{"compound": "molybdenum-yttrium-zirconium-aluminum amorphous alloy (51 at.% Mo, 20 at.% Y, 17 at.% Zr and 12 at.% Al)", "method": "DFT-r2SCAN", "remark": "a learned potential made the glass; this method failed its lab check", "κ_total(600 K) [W/mK]": 9.73}
{"compound": "nickel-titanium-niobium-zirconium amorphous alloy (59 at.% Ni, 25 at.% Ti, 9 at.% Nb and 7 at.% Zr)", "method": "DFT-r2SCAN", "remark": "a learned potential made the glass; this method failed its lab check", "κ_total(600 K) [W/mK]": 8.94}
{"compound": "nickel-iridium-tantalum amorphous alloy (67 at.% Ni, 22 at.% Ir and 11 at.% Ta)", "method": "DFT-r2SCAN", "remark": "a learned potential made the glass; some cells are partly ordered; this method failed its lab check", "κ_total(100 K) [W/mK]": 2.84, "κ_total(150 K) [W/mK]": 4.09, "κ_total(200 K) [W/mK]": 5.28, "κ_total(250 K) [W/mK]": 6.46, "κ_total(400 K) [W/mK]": 9.95, "κ_total(500 K) [W/mK]": 12.3}
{"compound": "Ti₃Zr₂ amorphous alloy", "method": "DFT-r2SCAN", "remark": "a learned potential made the glass; some cells are partly ordered; this method failed its lab check", "κ_total(600 K) [W/mK]": 9.75}
{"compound": "zirconium-beryllium-titanium-copper-nickel amorphous alloy (41 at.% Zr, 23 at.% Be, 14 at.% Ti, 12 at.% Cu and 10 at.% Ni)", "method": "DFT-r2SCAN", "remark": "a learned potential made the glass; this method failed its lab check", "κ_total(600 K) [W/mK]": 8.94}
{"compound": "tantalum-nickel-silicon amorphous alloy (76 at.% Ta, 12 at.% Ni and 12 at.% Si)", "method": "DFT-r2SCAN", "remark": "a learned potential made the glass; this method failed its lab check", "κ_total(600 K) [W/mK]": 9.52}
{"compound": "amorphous W62N38", "method": "DFT-r2SCAN", "remark": "a learned potential made the glass; this method failed its lab check", "κ_total(600 K) [W/mK]": 6.97}
{"compound": "Mo₇B₃ amorphous alloy", "method": "DFT-r2SCAN", "remark": "a learned potential made the glass; this method failed its lab check", "κ_total(100 K) [W/mK]": 2.32, "κ_total(150 K) [W/mK]": 3.32, "κ_total(200 K) [W/mK]": 4.25, "κ_total(250 K) [W/mK]": 5.16, "κ_total(400 K) [W/mK]": 7.87, "κ_total(500 K) [W/mK]": 9.71}